Calculated properties

[RPBE//rev-vdW-DF2] the reaction CuI* + H* → Cu* + HI* on Al/Cu-terminated η2-CuAl(001) (axes b < c < a) (remark: no saddle, and the path may rise further; the top lies below the separated reactants or products): top of the proposed energy profile, referenced to the individually adsorbed reactants = 1.99 eV
[rev-vdW-DF2] the reaction dmap* + H2O2* → Hdmap* + OOH* on Ni(111), Hdmap: 1-dimethylamino-2-propanol, dmap: 1-dimethylamino-2-propoxide (remark: this method missed its lab check; close to its periodic image, so may depend on the cell's size; no saddle was found on the path; a reactant or product has no intact minimum; further bonds break past the saddle): top of the proposed energy profile, referenced to the individually adsorbed reactants = 0.24 eV